interstitial H in a stack of monoclinic ZrO2(010) between TiN(001) electrodes, 3.6 Å inside the electrode from interface 2, 9.2×10¹³ per cm²
functional: r²SCAN
remark: one site in one model; not checked against measurements
formation energy at the electrode's Fermi level (against H2 molecules): 2.23 eV

F substituting for O in a stack of amorphous HfO2 sandwiched between TiN(001) electrodes, 8.5 Å from the electrode's outer plane at interface 1, in the amorphous HfO2, at a site bonded to 3 Hf, 8.6×10¹³ per cm²
functional: HSE
remark: one site in one model; not checked against measurements
formation energy at the electrode's Fermi level (against F2 molecules and O2 molecules): 0.64 eV